Calculated properties

* second transition state in the aqueous cleavage of the Zn-O bond of Zn(OH)(H2O)2-OGa(OH)2(H2O) (a cluster model of an oxide of In, Ga, Zn or Sn, such as IGZO or ITO) by HF, 3 further explicit waters, etchant at 1 mol/L, a path on which the metal first binds the new group; at this point: Zn-O breaks: ωB97M-V/SMD//B3LYP-D4 Zn-O Wiberg bond order (bond to the leaving group) 0.03, intrinsic atomic orbital charge on the central Zn 1.58 e, intrinsic atomic orbital charge on the leaving O -0.91 e